Simulation summary

crystal, symmetry, method, remark, net moment [μB/atom]
TlNaS3, Cm, r2SCAN+rVV10, -, 0.00
Pt3Co8, C2/m, r2SCAN, -, 1.49
Y4Au2O, I4/mmm, r2SCAN, -, 0.00
MnCeH4, Cmcm, r2SCAN, the magnetic order is undecided, 0.00
SnAl4O8, C2/m, r2SCAN, -, 0.00
Co4Ti4Ge7, I4/mmm, r2SCAN, -, 0.00
AuFe4Nb, F-43m, r2SCAN, -, 1.43
CaZn2O3, Imm2, r2SCAN+rVV10, -, 0.00
SnTi4, Imma, r2SCAN, -, 0.00
argyrodite Li6O5PBr, -, r2SCAN, -, 0.00
Fe4MgBaO7, Cc, HSE06, -, 0.62
Fe2IrSi, F-43m, r2SCAN, -, 1.28